DFT results

Q: What does PET-OMat-S+D3(BJ) (machine-learned potential) give for PtSeSO8 (Cm) (+1.6% (010) biaxial strain, out-of-plane dimension fixed)?
A: The strain energy is 1.414 meV atom⁻¹ and the ⟨σ∥⟩ (tension positive) is 0.969 GPa.